Q: What does r2SCAN+rVV10 give for the reaction H* + H* → H2(g) (recombinative desorption) at neighbouring atoms of two dimers in one row (Si-H and Si-H) on H-covered Si(001)-2×1, with one P atom in the nearest like top site that isn't bonded to the site (no H on P, 2.36 nm² cell) (remark: not checked against measurements)?
A: The energy of reaction to the separated products is 2.30 eV, the pre-desorption reaction energy (to adsorbed products) is 2.26 eV and the ΔE_des of the gaseous product is 0.04 eV.

Q: What does r2SCAN+rVV10 give for the reaction HfCp(NMe2)3 → C11H22HfN3* + H* (by C-H scission; HfCp(NMe2)3 = (cyclopentadienyl)tris(dimethylamido)hafnium) at a full inhibitor layer of 2,2,6,6-tetramethyl-3,5-heptanedione (enol) (bound by Hthd → C11H19O2* + ½ H2; 1.3 per nm²), less one molecule per cell, on Cu(111) (clean surface) (1.48 nm² periodic slab model) (remark: not checked against measurements; a product has no bond to the surface, and might desorb; the inhibitors move aside, over an unknown barrier)?
A: The reaction energy before product desorption, relative to the separated reactants is -0.94 eV.

Q: What does r2SCAN+rVV10//rev-vdW-DF2 give for CHNH2* → CNH2* + H* on the Si-terminated C54-TiSi2(111) surface (remark: not checked against measurements)?
A: The reaction energy for separately adsorbed reactants and products is 0.37 eV.

Task: estimate the r2SCAN+rVV10//rev-vdW-DF2 result for loss of one H atom from adsorbed SiHI2 to the surface, forming SiI2* and H*, on Si-terminated MoSi2(112) in the tetragonal phase (remark: not checked against measurements; a pose with a barely broken bond is lower).
Answer: reaction energy for separately adsorbed reactants and products -0.36 eV

Task: estimate the r2SCAN+rVV10//rev-vdW-DF2 result for dissociation of adsorbed CH3I into CH3* and I* on Si-terminated NbSi2(10-12) (remark: not checked against measurements).
Answer: reaction energy for separately adsorbed reactants and products -1.97 eV

Q: What does rev-vdW-DF2 give for the reaction Ru(Me-amd)2* + O* → Ru(CH3NC(CH3)NCH2)(Me-amd)* + OH* on Ru(0001) (Me-amd: N,N'-dimethylacetamidinate) (remark: this method puts whole depositions too far uphill)?
A: The reaction energy for separately adsorbed reactants and products is 0.30 eV.

Q: What does RPBE//rev-vdW-DF2 give for the Al(C2H5)3F* → Al(C2H5)3* + F* step on the Al-terminated γ-TiAl(110) slab (remark: this method puts whole depositions too far uphill)?
A: The reaction energy for separately adsorbed reactants and products is 0.69 eV.

Q: What does optB88-vdW//rev-vdW-DF2 give for the reaction MoO(NH2)(OH)* → MoO(H2O)(NH)* on Mo/N-terminated β-Mo2N(001) (remark: this method puts whole depositions too far uphill)?
A: The reaction energy for separately adsorbed reactants and products is 0.78 eV.

Task: estimate the optB88-vdW//rev-vdW-DF2 result for the reaction CH2C(C)NH2* → CHC(C)NH2* + H* on Co(0001) (remark: not checked against measurements).
Answer: reaction energy for separately adsorbed reactants and products -0.06 eV

Task: estimate the rev-vdW-DF2 result for the reaction NH* → H* + N* on Ir(211) (remark: not checked against measurements).
Answer: reaction energy for separately adsorbed reactants and products -0.14 eV

Q: What does r2SCAN+rVV10//rev-vdW-DF2 give for CHCHCCHC* + O* → CCHCCHC* + OH* on Rh(111) (remark: not checked against measurements; the slab's lower magnetic state isn't used)?
A: The reaction energy for separately adsorbed reactants and products is 0.55 eV.

Q: What does r2SCAN+rVV10 give for the reaction [C6H6N]* + Hf(NMe2)4 → NMe2* + [C6H6N]Hf(NMe2)3 (Hf(NMe2)4 = tetrakis(dimethylamido)hafnium) at a full inhibitor layer of aniline (bound by aniline → C6H6N* + ½ H2; 4.3 per nm²), less one molecule per cell, on bare NiAl(110) surface (0.92 nm² periodic slab model) (remark: not checked against measurements)?
A: The reaction energy before product desorption, relative to the separated reactants is 1.03 eV and the reaction energy to the fully separated products, referenced to the separated reactants is 0.19 eV.

Task: estimate the optB88-vdW//rev-vdW-DF2 result for CH2CC(a) → CHCC(a) + H(a) on IrAl(110)-Al/Ir (remark: not checked against measurements).
Answer: reaction energy for separately adsorbed reactants and products 0.58 eV

Task: estimate the HSE06-D3(BJ)//r2SCAN+rVV10 result for the reaction O-H* + Ru(EtCp)2 → O-Ru(EtCp)* + EtCpH (Ru(EtCp)2 = bis(ethylcyclopentadienyl)ruthenium) at a full inhibitor layer of acetic acid (bound by AcOH + OH* → C2H3O2* + H2O; 5.7 per nm²), less one molecule per cell, on wurtzite CoO(0001) with 5.7 bridging OH per nm² (a model of cobalt's native oxide) (1.40 nm² cell) (remark: not checked against measurements).
Answer: reaction energy before product desorption, relative to the separated reactants 1.51 eV and reaction energy to the fully separated products, referenced to the separated reactants 2.24 eV

Q: What does r2SCAN+rVV10 give for the reaction MoO2Cl2 → MoO2Cl* + Cl* at a full inhibitor layer of trichloro(propyl)silane (bound by Si(nPr)Cl3 → SiC3H7* + 3 Cl*; 2.0 per nm²) on Mo(110) (clean surface) (1.54 nm² periodic slab model) (remark: not checked against measurements; the inhibitors move aside, over an unknown barrier)?
A: The reaction energy before product desorption, relative to the separated reactants is -1.49 eV.

Q: What does r2SCAN+rVV10 give for the reaction O-H* + O-AlMeCl* → (O)2AlCl* + CH4 (later ligand exchange; following O-H* + AlMe2Cl → O-AlMeCl* + CH4; the grafted Al is bonded to one O and two OH of the surface) on hydroxyl-covered α-Al2O3(0001) surface bearing 15.3 bridging OH groups nm⁻² (1.37 nm² simulation cell) (remark: not checked against measurements)?
A: The energy of reaction to the separated products is -1.30 eV, the pre-desorption reaction energy (to adsorbed products) is -1.50 eV and the ΔE_des of the gaseous product is 0.19 eV.